DFT results

Formula	Symmetry	System	Method	Result
SrCu$_{2}$GeSe$_{4}$	Ama2	neutral vacant Cu site	r2SCAN	total magnetic moment change ΔM upon vacancy formation 0.00 μ_B
Ti$_{2}$SnO$_{6}$	P$\bar{3}$1m	-	r2SCAN+U+rVV10	net spin moment 0.00 μB per atom
Sr$_{2}$InF$_{7}$	P2$_{1}$/c	-	an optimally tuned hybrid (PBE-based, with a spin-orbit correction)	offset of the lowest direct gap above the band gap, calculated with the optimally tuned hybrid 0.01 eV
β-HfMo$_{2}$O$_{8}$	-	-	HSE06	N$_{v}$*K* (electrons, HSE06) 1; smallest principal electron effective mass (HSE06) 1.06 mₑ; largest principal electron effective mass (HSE06) 2.14 mₑ; minimum vertical separation between the two lowest conduction bands near the CBM (HSE06) 0.28 eV; assured HSE06 conduction-band complexity factor 1; assured conduction-band density of states effective mass at the HSE06 level 1.59 mₑ
Pd$_{6}$CuSn$_{2}$	P4$_{2}$/mnm	(301)-oriented surface	the study of adsorption in BEEF-vdW (on RPBE's structures)	BEEF-vdW ensemble spread in ΔE$_{ads}$(OH) 0.14 eV; BEEF-vdW ensemble spread in ΔE$_{ads}$(OOH) 0.30 eV; spread of the binding energy difference between adsorbed OH and OOH across the BEEF-vdW ensemble 0.21 eV
Ca$_{3}$WO$_{6}$	R$\bar{3}$	-	r2SCAN+rVV10	calculated density 4.84 g/cc; energy relative to competing phases -52 meV per atom; atomisation energy per atom 6.31 eV per atom
Pb$_{3}$SnTe$_{4}$	Pm$\bar{3}$m	-	r2SCAN+rVV10	G-modulus 28 GPa; Young's modulus 70 GPa
Cs2NbSCl5	I4mm	-	r2SCAN+rVV10	calculated density 3.52 g/cc; energy relative to competing phases -18 meV per atom; atomisation energy per atom 3.91 eV per atom
BiInS$_{2}$	P$\bar{1}$	-	HSE06	theoretical bandgap 1.22 eV
Mg$_{2}$CdTe$_{3}$	Cc	-	r2SCANh	theoretical min. direct gap 2.89 eV; theoretical E$_{gap}$ with SO coupling 2.62 eV; calculated density 4.41 g/cc; energy relative to competing phases 3 meV per atom
Pd$_{6}$Al$_{5}$	Immm	Si interstitial	r2SCAN	ΔV on adding one Si atom 7.4 Å³; M$_{tot}$(host cell + one Si atom) − M$_{tot}$(host cell) 0.00 μ_B
Ag$_{2}$CdGeS$_{4}$	Pmn2$_{1}$	-	r2SCAN	ionisation energy of a hydrogen-like donor 28.8 meV; effective donor Bohr radius a$_{D}$ 27.1 Å; ε$_{static}$ (point-charge screening) 9.2